Crystal  Symmetry  Case  Method  Remark  E_f [eV]
La3Se2S  P-3m1  V_La^{0} center (next to 6 Se), 24-atom host supercell, chemical potentials taken from the elemental phases  vdW-DF3-opt2  doubtful: it includes the strain energy of another functional's geometry  2.02
In5GaP3As3  Pm  V_P^{0} center (site 1 of 3), 24-atom host supercell, chemical potentials taken from the elemental phases  TM  doubtful: it includes the strain energy of another functional's geometry  2.29
Ti12InSn3  Pmmm  V_Ti^{0} center (site 3 of 5), 32-atom host supercell, chemical potentials taken from the elemental phases  PET-OMAD-S (machine-learned potential)  -  1.71
HfAt4  P-1  V_At^{0} center (2-fold site), Hf-rich environment, 30 atoms per supercell  r2SCAN+D3(BJ)-ATM  doubtful: it includes the strain energy of another functional's geometry  1.65
Sn4GeSi7  Cm  V_Sn^{0} center (site 4 of 4), 36-atom host supercell, chemical potentials taken from the elemental phases  r²SCAN  doubtful: a label or description may not fit the structure that was computed  0.85
Sr2MnAsO6  I4/m  V_O^{0} center (site 1 of 2), 40-atom host supercell, chemical potentials taken from the elemental phases  r²SCAN  -  3.05
TiW2Al5  P4/mmm  Al_W^{0} center (next to 12 Al), 32-atom host supercell, chemical potentials taken from the elemental phases  r²SCAN  -  0.45
Mg3MnN3  Cmcm  V_Mn^{0} center, 28-atom host supercell, chemical potentials taken from the elemental phases  r²SCAN  -  5.13